According to HSE06 + Boltzmann transport with a constant relaxation time, Chevrel-phase YMo6Se8 (r²SCAN geometry) (remark: the same calculation in r2SCAN missed its lab check on Hall coefficients for a constant mean free path; the mean Hall coefficient's sign depends on the scattering that is assumed; so anisotropic that a polycrystal's value can lie far from the mean) has an ordinary R_H at 295 K (H ∥ a, low-field limit, negative if electron-like) of 14.0 ×10⁻¹⁰ m³/C, a low-field ordinary Hall coeff. (295 K, B ∥ c, n-type negative) of -36.4 ×10⁻¹⁰ m³/C and an ordinary Hall effect (OHE) coefficient averaged over orientations at 295 K (weak field, negative for electrons) of -2.81 ×10⁻¹⁰ m³/C. According to optB88-vdW//r2SCAN+rVV10, the reaction O-H* + Ru(EtCp)(dmpd) → O-Ru(dmpd)* + EtCpH (Ru(EtCp)(dmpd) = (2,4-dimethylpentadienyl)(ethylcyclopentadienyl)ruthenium) on amorphous Ta2O5 film surface with an areal OH density of 4.7/nm² (supercell area of 1.27 nm²) (remark: not checked against measurements; one patch of a glass that a learned potential made; the slab has a lower form) has a reaction energy with the products still adsorbed, referenced to the separated reactants of -1.04 eV, an overall reaction energy, separated reactants to separated products of 1.11 eV and a desorption energy E_des of the gas-phase product of 2.15 eV. According to rev-vdW-DF2, the band of the antisymmetric C-H stretch of CH3 bonded to N (the higher in wavenumber of 2 such; 2 modes per cell) at the reacting site after the step N-H* + Hf(NEtMe)4 → N-Hf(NEtMe)3* + HNEtMe on NH2-functionalized (101) face of α-cristobalite SiO2 (4.9 groups/nm²) (simulation cell of 1.6 nm²) (remark: such values missed their lab check in r2SCAN+rVV10; one of several forms of this termination; the product may have lower forms) has a harmonic vibrational frequency (intensity-weighted average) of 2986 1/cm. At the PBEsol level, o-Hf0.5Zr0.5O2 (Pca2₁, polar) (biaxially strained (+1%) (111) film, single Hf16Zr16O64 SQS, coherent polarization reversal, O-crossing path through Pbcm (cation planes traversed)) (remark: not checked against measurements) shows an activation barrier for ferroelectric switching of 161.7 meV per formula unit and a P_sp (half the switching charge along c) of 68.3 μC/cm2. According to rev-vdW-DF2, CH2CCH(ads) → CH2(ads) + CHC(ads) on IrSi(011) with Si termination, axes b < a < c (remark: this method missed its lab check) has a transition-state energy relative to the adsorbed reactant of 1.39 eV. At the ωB97X-D3(BJ) level, the gas-phase protonolysis TS for WCl6 + N2H4 → W(NH2NH)Cl5 + HCl (via the spin-singlet route) shows a H-Cl distance (forming bond) of 1.62 Å and a Mayer bond order of the developing hydrogen–chlorine bond of 0.48. At the r2SCAN+rVV10 level, the reaction Ge2H6(g) → Ge2H5* + H* (dissociative adsorption) at two neighbouring rebonded atoms at a step's foot (bare Si and bare Si) on clean stepped Si(001)-2×1 with rebonded SB steps (surface supercell of 4.73 nm²) (remark: the steps were kept buckled, though a level form with spins is lower in some methods) shows a TS distance between the Ge and Si atoms that become bonded of 3.26 Å, a TS distance between the H and Si atoms that become bonded of 1.82 Å, a R(Ge-H) in the transition-state geometry, bond broken of 1.71 Å and a lower bound on ν‡ (imaginary mode, absolute value) of 86 1/cm. At the r2SCAN-D4//ωB97X-D3(BJ) level, the gas-phase dissociative ionization e⁻ + Fe(CO)4(OH2) → Fe(CO)3(OH2)⁺ + CO + 2 e⁻ (remark: not checked against measurements; the double hybrid and the other functionals disagree; a ground state's spin is unsure) shows a reaction threshold energy from thermochemistry at 0 K of 8.54 eV. At the harmonic transition-state theory on rev-vdW-DF2 level, CHCHCC(C)O* → CCHCC(C)O* + H* on Ir(211) (remark: this method missed its lab check on barriers) shows a log10 k_fwd (s⁻¹) at 200 °C of 5.3, a log10 k_fwd (s⁻¹) at 300 °C of 6.7, a log10 k_fwd (s⁻¹) at 400 °C of 7.7 and a 300 °C reverse rate constant per site at unit coverages, log10(k/s⁻¹) of 5.7. At the HSE06-D3//r2SCAN+rVV10 level, O3 on bare C-type (bixbyite) Y2O3(111) (adsorbed as the whole molecule, 0.52 per square nanometre) (remark: the gap nearly closes, so it's sensitive to the cell and method) shows an adsorption energy (negative if bound) of -1.76 eV. At the harmonic transition-state theory on RPBE//rev-vdW-DF2 level, Al–acac bond scission (Al(acac)(CH3)* → Al(CH3)* + acac*) over Al/Co-terminated CoAl(110) (acac: acetylacetonate) (remark: the saddle has no imaginary mode on a rigid slab; DFT didn't follow the whole path) shows a 300 °C reverse rate constant per site at unit coverages, log10(k/s⁻¹) of 8.2. At the r2SCAN+rVV10 level, the reaction Hf(MeCp)2Me(OMe) → Hf(MeCp)2(OMe)* + Me* (Hf(MeCp)2Me(OMe) = methoxo(methyl)bis(methylcyclopentadienyl)hafnium) at a full inhibitor layer of 3-hexyne (bound by hexyne → C6H9* + ½ H2; 2.7 per nm²) on clean (111) surface of copper (supercell area of 1.48 nm²) (remark: not checked against measurements; a product has no bond to the surface, and might desorb; the inhibitors move aside, over an unknown barrier) shows a reaction energy with the products still adsorbed, referenced to the separated reactants of 0.70 eV.